Relaxed structures from a DFT study of the reaction Ti-O + HF → Ti-F + H-O of one molecule with one Ti-O bond in amorphous SrTiO3

They can include metastable forms, forms that only their symmetry keeps from distorting, and reference structures, such as a clean host or a free molecule. Many lattices were held, and may come from another functional. Learned potentials proposed many of the starting structures, and made any amorphous part.

A cell of the film with the gas or its products, at a minimum along the reaction's path (1 F, 1 H, 63 O, 21 Sr and 21 Ti atoms), relaxed in r2SCAN+rVV10:
107
Lattice="11.9933 0.1967 -0.0699 0.2008 11.3358 -0.0047 -0.0698 -0.004 11.3715" pbc="T T T"
O 2.867 3.997 0.024
O 4.434 6.184 0.031
O 6.114 3.864 0.249
O 5.013 10.654 0.275
O 10.143 8.629 0.457
O 1.088 10.174 0.553
Ti 9.362 10.191 0.608
F 2.167 0.964 0.906
Ti 0.156 0.588 1.312
O 8.405 3.271 1.309
Ti 6.396 10.124 1.313
O 6.143 8.365 1.464
O 10.728 11.27 1.566
O 6.4 1.346 1.774
Ti 6.55 3.29 2.035
Sr 10.777 3.921 1.96
O 0.735 5.192 2.037
O 2.235 7.571 1.986
Sr 3.286 10.004 2.036
Sr 8.294 7.149 2.126
O 8.292 10.09 2.147
Sr 2.402 3.259 2.384
Sr 4.777 6.688 2.481
Sr 11.785 9.055 2.521
O 4.747 3.076 2.657
O 0.348 1.78 2.759
O 6.754 5.079 2.952
O 5.53 10.7 2.993
O 3.175 0.893 3.248
Ti 4.927 1.246 3.203
Ti 1.656 6.3 3.157
Sr 8.601 0.873 3.253
O 9.459 5.413 3.369
O 9.832 8.236 3.566
O 1.29 10.566 3.552
O 3.089 5.341 3.69
O 7.121 2.775 3.831
O 4.251 8.628 3.895
Ti 8.201 4.351 4.103
O 9.608 2.875 4.187
Ti 1.197 0.911 4.274
O 0.757 7.251 4.425
O 7.088 8.109 4.452
Ti 5.774 9.466 4.512
Ti 8.723 9.231 4.584
O 7.482 10.667 4.707
O 2.132 2.51 4.915
O 5.001 1.595 5.037
Sr 5.146 4.317 4.992
O 10.181 10.585 4.985
O 11.536 4.318 5.289
Sr 10.619 6.628 5.305
Sr 2.366 8.976 5.358
O 11.829 1.395 5.452
Ti 10.669 2.865 5.625
O 7.792 4.917 5.77
Ti 3.436 1.645 5.993
O 2.17 0.163 6.061
O 9.2 8.555 6.232
O 5.27 9.857 6.168
O 4.613 6.269 6.417
Sr 6.649 0.586 6.651
O 3.604 3.459 6.745
Ti 10.362 10.115 6.706
Sr 1.402 4.38 6.776
Sr 6.983 7.378 6.944
O 9.558 3.101 7.152
O 6.36 3.131 7.258
O 11.806 9.045 7.277
Ti 0.791 0.63 7.456
O 11.69 6.279 7.497
O 4.246 1.254 7.618
O 2.566 8.111 7.553
O 8.895 10.825 7.617
Ti 8.005 4.018 7.676
O 11.105 0.259 7.756
O 0.776 2.327 8.027
Ti 3.862 6.688 7.952
Ti 4.759 3.164 8.141
Ti 0.854 7.281 8.182
O 8.155 5.62 8.331
Sr 4.166 10.156 8.374
O 2.181 5.907 8.648
O 5.058 7.851 8.628
O 4.694 4.931 8.929
O 6.526 10.968 8.859
O 1.823 11.185 8.888
O 8.182 8.437 9.031
Ti 8.123 10.207 9.217
Sr 10.191 2.063 9.339
O 7.925 3.127 9.475
Sr 9.925 6.715 9.696
Sr 11.798 10.111 9.688
O 4.431 2.58 9.849
O 0.295 7.575 9.873
Sr 2.066 2.008 10.136
O 9.585 11.098 10.268
Sr 6.334 7.545 10.543
Sr 6.218 1.284 10.699
O 10.056 4.31 10.791
Ti 4.453 4.471 10.793
Ti 8.28 4.225 11.046
O 11.75 1.772 11.233
O 7.515 10.096 11.15
O 8.027 5.997 11.294
Sr 1.807 6.231 11.263
H 1.749 10.458 11.349

A cell of the film after the reaction (1 F, 1 H, 63 O, 21 Sr and 21 Ti atoms), relaxed in r2SCAN+rVV10:
107
Lattice="11.9933 0.1967 -0.0699 0.2008 11.3358 -0.0047 -0.0698 -0.004 11.3715" pbc="T T T"
O 2.834 3.976 0.02
O 4.393 6.175 0.033
O 6.103 3.899 0.233
O 5.067 10.605 0.216
O 10.297 8.685 0.647
H 12.071 9.45 0.609
Ti 9.427 10.213 0.649
F 2.07 0.627 0.696
O 0.782 9.939 0.746
Ti 0.114 0.512 1.225
O 8.402 3.285 1.294
Ti 6.418 10.08 1.296
O 6.186 8.316 1.418
O 10.607 11.426 1.631
O 6.376 1.4 1.754
Sr 3.208 9.97 1.876
Ti 6.541 3.355 2.021
Sr 10.784 3.892 1.978
O 2.294 7.535 1.986
O 0.717 5.212 2.058
Sr 8.327 7.129 2.099
O 8.302 10.051 2.17
Sr 2.409 3.347 2.391
Sr 4.747 6.703 2.482
O 0.426 1.743 2.627
O 4.755 3.151 2.657
O 6.77 5.113 2.944
O 5.539 10.716 2.946
O 3.163 0.95 3.015
Sr 11.579 9.311 3.029
Ti 4.907 1.262 3.112
Ti 1.609 6.358 3.173
Sr 8.521 0.872 3.261
O 9.477 5.382 3.356
O 1.422 10.56 3.635
O 9.709 8.13 3.685
O 7.113 2.811 3.831
O 3.029 5.39 3.751
O 4.251 8.658 3.83
Ti 8.212 4.352 4.104
Ti 1.298 0.945 4.181
O 9.614 2.851 4.186
O 0.727 7.309 4.474
O 7.002 8.112 4.514
Ti 5.727 9.506 4.504
Ti 8.632 9.18 4.662
O 7.456 10.665 4.744
O 2.233 2.529 4.848
O 4.976 1.548 4.968
Sr 5.136 4.334 4.977
O 10.221 10.488 4.952
O 11.559 4.317 5.235
O 11.891 1.42 5.345
Sr 10.566 6.581 5.367
Sr 2.494 8.996 5.395
Ti 10.708 2.86 5.598
O 7.831 4.956 5.769
O 2.237 0.215 5.998
Ti 3.484 1.662 6.007
O 5.153 9.882 6.143
O 9.137 8.552 6.307
O 4.543 6.285 6.424
Sr 6.657 0.609 6.665
Sr 1.461 4.454 6.663
Ti 10.368 10.107 6.722
O 3.624 3.472 6.762
Sr 6.95 7.357 6.968
O 9.574 3.105 7.117
O 6.377 3.174 7.221
Ti 0.822 0.708 7.326
O 11.756 9.023 7.313
O 11.681 6.258 7.53
O 4.347 1.274 7.607
O 2.542 8.133 7.616
O 8.928 10.864 7.632
O 11.155 0.279 7.653
Ti 8.028 4.024 7.657
O 0.795 2.393 7.911
Ti 3.841 6.702 7.981
Ti 4.788 3.187 8.143
Ti 0.85 7.268 8.209
O 8.169 5.618 8.338
Sr 4.218 10.185 8.438
O 5.061 7.859 8.631
O 2.174 5.897 8.657
O 1.907 11.27 8.722
O 4.717 4.955 8.94
O 6.579 10.965 8.864
O 8.178 8.423 9.071
Ti 8.174 10.191 9.242
Sr 10.149 1.983 9.267
O 7.928 3.108 9.45
Sr 12.034 10.219 9.605
Sr 9.955 6.722 9.668
O 4.416 2.592 9.84
O 0.304 7.611 9.89
Sr 2.031 2.002 10.091
O 9.723 10.974 10.243
Sr 6.331 7.439 10.527
Sr 6.206 1.279 10.697
O 10.095 4.247 10.767
Ti 4.424 4.466 10.792
Ti 8.327 4.205 11.021
O 11.744 1.598 11.07
O 7.589 10.183 11.172
O 8.105 5.984 11.273
Sr 1.766 6.224 11.297
